First-principles data

* 1T-HfS2 (space group P-3m1): rev-vdW-DF2 volume 22.1 Å³/atom
* Sc6As5S (space group C2/m): r2SCAN bulk modulus K 94 GPa
* Ti5Si2Sb (space group I4/mcm), interstitial Co: PBEsol binding energy of a single interstitial Co atom -0.70 eV, partial atomic volume of a single added Co atom 11.3 Å^3, change in total magnetic moment of the cell on adding one Co atom 0.00 μ_B
* AgO (space group P21/c): an optimally tuned hybrid (PBE-based) tuned short-range Hartree–Fock exchange fraction 33.4 %, spread of the Wannier function used for tuning 1.35 Å²
* rocksalt ScP (space group Fm-3m): r2SCAN shear modulus G 70 GPa, Young's modulus 171 GPa
* Ge3Te2S (space group P-3m1): the study of doping limits (r2SCAN+rVV10, against HSE06's band edges) n-type Fermi-level pinning position below the conduction band edge 0.68 eV, p-type doping limit above the VBM -0.69 eV
* TlAg4Se3 (space group P4/mmm): r2SCAN E_f -0.17 eV per atom
* Li3AgSn (space group R3m), neutral Sn-site vacancy (VSn), Sn-rich: r2SCAN+rVV10 ΔEf 2.16 eV
* HfZr2O6 (space group Pnnm): r2SCAN bulk modulus K 217 GPa
* Cu2ZnGeTe4 (space group I-4): r2SCAN+rVV10 elongation of the Wulff polyhedron 1.08, equilibrium crystal shape (ECS) flatness 1, area fraction of the dominant facet family in the Wulff shape 26 %, area-weighted mean surface energy from the Wulff construction 0.55 J/m^2, formation energy of a 5 nm nanoparticle -0.093 eV per atom, degree of sphericity of the equilibrium crystal habit 0.96
* SbAsSe3 (space group Pnma), (100) surface, slab: large: the study of adsorption in HSE06+D4 (starting from r2SCAN+rVV10's structures) CO adsorption energy (HSE06+D4) -0.13 eV
* TmPd6Bi (space group P4/mmm), no spin: r2SCAN calculated density 12.47 g cm⁻³, density of states at the Fermi energy 0.332 per eV per atom
* Cu2HgSnTe3Se (space group Cm), (021) face: r2SCAN+rVV10 specific surface energy 0.45 J/m^2
* Cu4FeSe4 (space group I-42m): r2SCAN volume 19.1 Å³/atom
* FeCo8 (space group I4/mmm), (301) face: r2SCAN work function 5.07 eV
* SrV4O10 (space group P-1): r2SCAN+U E_f -2.61 eV per atom